Simulation summary

formula	case	functional	remark	result
the gas-phase protolysis TaBr4I + HI → TaBr3I2 + HBr	-	PW6B95-D3(BJ)//ωB97X-D3(BJ)	the same calculation in ωB97M-V missed its lab check on activation energies	Δ‡H at 298 K (singlet PES, referenced to separated reactants) 12.2 kJ mol⁻¹
reaction Ni(CH2CHCH2)(Cp)* → Ni(Cp)* + CH2CHCH2* on Ni-terminated δ-Ni2Si(100) (axes b < a < c) precovered with 4.8 I per nm²	A = 1.05 nm²	harmonic transition-state theory on rev-vdW-DF2	this method missed its lab check on clean surfaces' barriers; a lower path may have been missed; DFT didn't follow the whole path; may be too fast, as any rise to the separated fragments isn't counted	decadic logarithm of the forward rate coefficient in s⁻¹ at 200 °C 0.0; decadic logarithm of the forward rate coefficient in s⁻¹ at 300 °C 2.1; decadic logarithm of the forward rate coefficient in s⁻¹ at 400 °C 3.6; log10 of the reactive sticking coefficient at 300 °C, neglecting site blocking by the layer -8.7